First-principles data

[DFT (PBE)] ordered Ta0.5Nb0.5C(11-20) surface in P-6m2, No. 187, thickness t = 5.5 Å (remark: doubtful): density of states N(E) averaged over approximately E_F ± 0.2 eV = 0.257 states/eV per atom
[WC] Fe5Ni2 in C2/m: density of states N(E) averaged over approximately E_F ± 0.2 eV = 1.153 states/eV per atom, spin polarization P close to the Fermi level = -5.63 %, maximum site-projected spin moment = 2.284 μB
[DFT (PBE)] VMnB2 in Amm2, No. 38: density of states N(E) averaged over approximately E_F ± 0.2 eV = 0.641 states/eV per atom, mean Fermi velocity ⟨v_F⟩ = 2.775 10⁵ m/s, spin polarization P close to the Fermi level = 35.05 %, maximum site-projected spin moment = 1.526 μB
[DFT (PBE)] CoNiAs2 in P-3m1, No. 164: density of states N(E) averaged over approximately E_F ± 0.2 eV = 0.687 states/eV per atom, mean Fermi velocity ⟨v_F⟩ = 4.438 10⁵ m/s
[r2SCAN+D3(BJ)] cerium monotelluride (CeTe) in Pm-3m, No. 221, (110) slab, thickness t = 10.6 Å: density of states N(E) averaged over approximately E_F ± 0.2 eV = 1.143 states/eV per atom, spin polarization P close to the Fermi level = 79.53 %, maximum site-projected spin moment = 1.447 μB
[DFT (PBE)] B2 RuAl in Pm-3m, (110) surface, 8.4 Å film: density of states N(E) averaged over approximately E_F ± 0.2 eV = 0.885 states/eV per atom
[DFT (PBEsol)] PdAg2(100) surface in C2/m, No. 12, thickness t = 16.9 Å: density of states N(E) averaged over approximately E_F ± 0.2 eV = 0.331 states/eV per atom
[RPBE] tin (Sn) in P63/mmc, No. 194 (remark: doubtful): density of states N(E) averaged over approximately E_F ± 0.2 eV = 0.041 states/eV per atom
[DFT (PBE)] ordered W0.5Mo1.5N(100) surface in Imm2, No. 44, thickness t = 8.4 Å (remark: doubtful): density of states N(E) averaged over approximately E_F ± 0.2 eV = 0.609 states/eV per atom
[DFT (PBEsol)] RuNi(10-10) surface in R-3m, No. 166, thickness t = 3.7 Å: density of states N(E) averaged over approximately E_F ± 0.2 eV = 2.027 states/eV per atom
[DFT (LDA)] HfSeTe in P3m1: density of states N(E) averaged over approximately E_F ± 0.2 eV = 0.234 states/eV per atom, mean Fermi velocity ⟨v_F⟩ = 4.294 10⁵ m/s
[BLYP] WAl4(110) surface in I4/m, No. 87, thickness t = 13.9 Å: density of states N(E) averaged over approximately E_F ± 0.2 eV = 0.575 states/eV per atom
[DFT (LDA)] HfTaC2 in R-3m, No. 166: density of states N(E) averaged over approximately E_F ± 0.2 eV = 0.275 states/eV per atom, mean Fermi velocity ⟨v_F⟩ = 7.473 10⁵ m/s
[DFT (PBE)] L12 NbCo3(111) surface, thickness t = 4.1 Å: density of states N(E) averaged over approximately E_F ± 0.2 eV = 1.933 states/eV per atom
[DFT (PBE)] platinum digermanide (PtGe2) in Pnnm, No. 58, (001) slab, thickness t = 4.4 Å: density of states N(E) averaged over approximately E_F ± 0.2 eV = 0.462 states/eV per atom
[DFT (PBEsol)] TaMo(110) surface in Pm-3m, No. 221, thickness t = 13.6 Å: density of states N(E) averaged over approximately E_F ± 0.2 eV = 0.787 states/eV per atom